r2SCAN gives PtAu$_2$Zn (space group P4mm, no. 99) (lattice fixed to that of NiAu$_2$Zn) a (ρλ)_c of 9.410 10⁻¹⁶ Ω m².
PBEsol predicts that Sn$_5$C (space group P3m1, no. 156) has a (ρλ)_c of 62.04 10⁻¹⁶ Ω m².